Computed values

low-density a-InGaZnO$_4$ (ρ = 4.75 g/cm³), O atom (bonded to 1 In, 1 Ga and 1 Zn; 2.65 Å from the defect) at interstitial H (charge -1; as H on metal; nearest metals Ga at 1.6 Å, Zn at 2.4 Å, Ga at 3.3 Å, Zn at 3.4 Å and Zn at 3.5 Å)
functional: HSE06 on r²SCAN geometries
remark: such values missed their lab check; a learned potential made the glass; usually not the lowest form at this charge
quadrupole coupling C_Q of ¹⁷O: 4.09 MHz

amorphous In-Zn-O with In:Zn = 1:5, O atom (bonded to 2 In and 2 Zn at 2.01 to 2.27 Å), pristine, quenched model 1
functional: r²SCAN
remark: such values missed their lab check; a learned potential made the glass
quadrupole coupling C_Q of ¹⁷O: -2.80 MHz
field-gradient asymmetry η: 0.50